Simulation summary

Formula, Space group, System, Theory, Calculated Eg^dir [eV]
Li6NBr3, I4/m, -1.5% uniaxial strain along [100], HSE06@PBE, 3.513